Computed values

* TaV3Ge2C2 (P3m1): DFT (PBEsol) incompressibility 204 GPa